Crystal; Space group; Theory; Result; measured
tetragonal MnCo₅As; P4/mmm; MACE-MPA-0 (machine-learned potential); "shear modulus (Hill average) 67.16 GPa; Young's modulus (Hill average) 175.6 GPa; elastic constant C11 211.1 GPa; elastic constant C12 102.5 GPa; elastic constant C13 137.1 GPa; elastic constant C33 194.4 GPa"; -
cubic AlN; F-43m; r2SCAN meta-GGA; "shear modulus (Hill average) 133.8 GPa; Young's modulus (Hill average) 331.9 GPa; elastic constant C11 311.5 GPa; elastic constant C12 163.6 GPa; elastic constant C44 198.9 GPa; Poisson's ratio (Hill average) 0.240"; "AlN (P63mc): shear modulus = 131 GPa (ceramic, average over several tests, plate impact tests), Poisson's ratio = 0.24 (ceramic); AlN (phase not stated): Young's modulus = 310 GPa (ceramic, liquid-phase sintered)"